Calculated properties

[DFT-LDA] Mg4SiGe3N8 (P1): energy of mixing ΔE_mix (reference states: MgGeN2 and MgSiN2, both in space group Pna21) = 3.155 meV atom⁻¹